First-principles data

the gas-phase reaction Pd(acac)2 + HF → PdF(acac) + Hacac (acac: acetylacetonato) was studied in PBE0-D3(BJ), where its imaginary frequency of the transition state (absolute value) equals 173 cm^-1, its length of the F-H bond being cleaved at the first-order saddle point equals 0.985 Å, its length of the Pd-O bond being cleaved at the first-order saddle point equals 2.524 Å, its d(O-H) of the forming bond in the transition state equals 1.437 Å and its d(Pd-F) of the forming bond in the transition state equals 2.339 Å.
Within PBE0-D3(BJ), the gas-phase reaction SiMe3(OiPr) → SiHMe3 + Me2CO is found to have an imaginary frequency of the transition state (absolute value) of 528 cm^-1, a length of the C-H bond being cleaved at the first-order saddle point of 1.429 Å, a length of the Si-O bond being cleaved at the first-order saddle point of 2.175 Å and a d(Si-H) of the forming bond in the transition state of 1.617 Å.
the gas-phase reaction SnH3(SMe) → SnH2 + MeSH was studied in PBE0-D3(BJ), where its imaginary frequency of the transition state (absolute value) equals 1037 cm^-1, its length of the Sn-H bond being cleaved at the first-order saddle point equals 1.779 Å, its length of the Sn-S bond being cleaved at the first-order saddle point equals 2.618 Å and its d(S-H) of the forming bond in the transition state equals 1.850 Å.
the gas-phase reaction Al(N(CH3)2)2(MeCp) → Al(cyclo[C(CH2)CHCHCHCH])(N(CH3)2) + HN(CH3)2 was studied in PBE0-D3(BJ), where its imaginary frequency of the transition state (magnitude) equals 290 cm^-1, its transition-state C–H bond length for the bond being broken equals 1.685 Å, its transition-state Al–N bond length for the bond being broken equals 1.965 Å and its N–H distance in the transition state, forming bond equals 1.137 Å.
Within PBE0-D3(BJ), the gas-phase reaction Nb(N(CH3)2)5 → Nb(CH3NCH2)(N(CH3)2)3 + HN(CH3)2 is found to have an imaginary frequency of the transition state (magnitude) of 1400 cm^-1, a transition-state C–H bond length for the bond being broken of 1.399 Å, a transition-state Nb–N bond length for the bond being broken of 2.301 Å and a N–H distance in the transition state, forming bond of 1.396 Å.
Within PBE0-D3(BJ), the gas-phase reaction cyclo[C(CH3)(SiCl3)CHCHCHCH] → cyclo[C(CH2)CHCHCHCH] + SiHCl3 is found to have an imaginary frequency of the transition state (magnitude) of 464 cm^-1, a transition-state C–H bond length for the bond being broken of 1.672 Å, a transition-state Si–C bond length for the bond being broken of 2.411 Å and a Si–H distance in the transition state, forming bond of 1.538 Å.
Within ωB97M-V, the gas-phase reaction WO(OtBu)4 → WO(OH)(OtBu)3 + Me2C=CH2 is found to have an imaginary frequency of the transition state (absolute value) of 367 cm^-1, a length of the C-H bond being cleaved at the first-order saddle point of 1.160 Å, a length of the O-C bond being cleaved at the first-order saddle point of 2.755 Å and a d(O-H) of the forming bond in the transition state of 1.694 Å.
Within PBE0-D3(BJ), the gas-phase reaction Zn(NEt2)2 + H2O → Zn(NEt2)(OH) + HNEt2 is found to have an imaginary frequency of the transition state (absolute value) of 885 cm^-1, a length of the O-H bond being cleaved at the first-order saddle point of 1.154 Å, a length of the Zn-N bond being cleaved at the first-order saddle point of 1.959 Å, a d(N-H) of the forming bond in the transition state of 1.377 Å and a d(Zn-O) of the forming bond in the transition state of 2.091 Å.
Within PBE0-D3(BJ), the gas-phase reaction SbF3 + NH3 → SbF2(NH2) + HF is found to have an imaginary frequency of the transition state (absolute value) of 557 cm^-1, a length of the N-H bond being cleaved at the first-order saddle point of 1.286 Å, a length of the Sb-F bond being cleaved at the first-order saddle point of 2.429 Å, a d(F-H) of the forming bond in the transition state of 1.134 Å and a d(Sb-N) of the forming bond in the transition state of 2.104 Å.
the gas-phase reaction W(OtBu)5 → W(OH)(OtBu)4 + Me2C=CH2 was studied in ωB97M-V, where its imaginary frequency of the transition state (absolute value) equals 388 cm^-1, its length of the C-H bond being cleaved at the first-order saddle point equals 1.177 Å, its length of the O-C bond being cleaved at the first-order saddle point equals 2.860 Å and its d(O-H) of the forming bond in the transition state equals 1.629 Å.
the gas-phase reaction Hf(NEt2)4 → Hf(NHEt)(NEt2)3 + C2H4 was studied in PBE0-D3(BJ), where its imaginary frequency of the transition state (absolute value) equals 1010 cm^-1, its length of the C-H bond being cleaved at the first-order saddle point equals 1.701 Å, its length of the N-C bond being cleaved at the first-order saddle point equals 1.530 Å and its d(N-H) of the forming bond in the transition state equals 1.158 Å.
Within PBE0-D3(BJ), the gas-phase reaction RuBr3 + NH3 → RuBr2(NH2) + HBr is found to have an imaginary frequency of the transition state (absolute value) of 152 cm^-1, a length of the N-H bond being cleaved at the first-order saddle point of 2.072 Å, a length of the Ru-Br bond being cleaved at the first-order saddle point of 2.921 Å, a d(Br-H) of the forming bond in the transition state of 1.446 Å and a d(Ru-N) of the forming bond in the transition state of 1.921 Å.
the gas-phase reaction GaMe2(OtBu) → GaMe2(OH) + Me2C=CH2 was studied in PBE0-D3(BJ), where its imaginary frequency of the transition state (absolute value) equals 1821 cm^-1, its length of the C-H bond being cleaved at the first-order saddle point equals 1.366 Å, its length of the O-C bond being cleaved at the first-order saddle point equals 1.941 Å and its d(O-H) of the forming bond in the transition state equals 1.260 Å.
Within PBE0-D3(BJ), the gas-phase reaction VH4 + NH3 → VH3(NH2) + H2 is found to have an imaginary frequency of the transition state (absolute value) of 1284 cm^-1, a length of the N-H bond being cleaved at the first-order saddle point of 1.294 Å, a length of the V-H bond being cleaved at the first-order saddle point of 1.711 Å, a H-H distance of the forming bond at the TS of 1.115 Å and a d(V-N) of the forming bond in the transition state of 1.958 Å.
the gas-phase reaction Zr(nPr)(OMe)3 → ZrH(OMe)3 + propene was studied in PBE0-D3(BJ), where its imaginary frequency of the transition state (absolute value) equals 352 cm^-1, its length of the C-H bond being cleaved at the first-order saddle point equals 1.785 Å, its length of the Zr-C bond being cleaved at the first-order saddle point equals 2.515 Å and its d(Zr-H) of the forming bond in the transition state equals 1.912 Å.
the gas-phase reaction As(NMe2)3 + NH3 → As(NH2)(NMe2)2 + HNMe2 was studied in PBE0-D3(BJ), where its imaginary frequency of the transition state (absolute value) equals 254 cm^-1, its length of the N-H bond being cleaved at the first-order saddle point equals 1.546 Å, its length of the As-N bond being cleaved at the first-order saddle point equals 2.060 Å, its d(N-H) of the forming bond in the transition state equals 1.106 Å and its d(As-N) of the forming bond in the transition state equals 2.323 Å.